a Si dangling bond (backed by one Ge, one O and one Si) with added Cl near the interface of SiO2 on Si0.5Ge0.5(001) strained to Si, 0.7 Å into the Si0.5Ge0.5 from interface 2 by DFT-HSE06 (remark: one site in one model; the site was built around H, so may be tight; a lower structure may be missing; not checked against measurements) => passivation reaction energy relative to Cl<sub>2</sub> molecules, with the Fermi level at Si<sub>0.5</sub>Ge<sub>0.5</sub> midgap (negative if exothermic) -1.33 eV, passivation energy E<sub>pass</sub> (HCl in, 1/2 H<sub>2</sub> out, negative = exothermic) at midgap Fermi level of Si<sub>0.5</sub>Ge<sub>0.5</sub> -0.35 eV
trivalent silicon center (three Si-Si back bonds) plus added chlorine near the (001) Si/Al<sub>2</sub>O<sub>3</sub> boundary, depth 0.6 Å in the Si, lower (001) face against Al<sub>2</sub>O<sub>3</sub>, interface 2 by HISS (remark: one site in one model; the site was built around H, so may be tight; a lower structure may be missing; not checked against measurements) => passivation reaction energy referenced to molecular Cl<sub>2</sub> (E<sub>F</sub> at Si mid-gap, negative = exothermic) -2.88 eV, reaction energy for passivation by HCl with release of 1/2 H<sub>2</sub> (E<sub>F</sub> at Si mid-gap, negative = exothermic) -1.86 eV
arsenic dangling bond with three Ga neighbours plus an added Cl atom, near the interface of a HfO<sub>2</sub> on GaAs(110) stack, 1.1 Å into the GaAs from interface 2, lower (110) face of GaAs against HfO<sub>2</sub> by DFT-HSE06 (remark: one site in one model; the site was built around H, so may be tight; a lower structure may be missing; the passivant doesn't stay bonded at the defect; the defect moves or rebonds away from this site; its depth differs with its charge; not checked against measurements) => passivation reaction energy relative to Cl<sub>2</sub> molecules, with the Fermi level at GaAs midgap (negative if exothermic) -1.52 eV, passivation energy E<sub>pass</sub> (HCl in, 1/2 H<sub>2</sub> out, negative = exothermic) at midgap Fermi level of GaAs -0.54 eV